First-principles data

Compound & Symmetry & System & Method & Atomic volume [Å³/atom] \\
\hline
Na3RbAg2Bi2 & Pm & - & LC-ωPBE & 30.3 \\
wurtzite beryllium monosulfide & - & at 3 GPa & SCAN+rVV10 & 13.9 \\
Hf2GaC & #166 & -1.5% uniaxial strain along [11-20] & DFT-PBEsol & 15.7 \\
Sr2IrCd & #8 & - & MACE-MPA-0 (machine-learned potential) & 36.4 \\